{"formula": "H/Si(100)-(2×1) with one H at each end of every dimer", "case": "reaction Si-H* + Si2H6 → Si-SiH3* + SiH4 (ligand exchange on a hydrogen-ended surface), simulation cell of area 1.18 nm²", "xc": "r²SCAN+rVV10", "change in the cell's outward dipole (at the transition state, from the surface before the step) [e Å]": -0.03, "Hirshfeld charge of the reacting H atom (at the transition state) [e]": -0.05, "change in the cell's outward dipole (after the step, with any gaseous product gone, from the surface before the step) [e Å]": -0.01}